Calculated properties

Compound	Case	Method	Remark	Minimum segregation energy over all sites, relative to a substitutional site in bulk RuAl (negative if bound) [eV]
Ru substituting for Al at the Σ5 (310)[001] symmetric tilt grain boundary in CsCl-type RuAl	one antisite atom per 0.84 nm²	RPBE	not checked against measurements	-0.65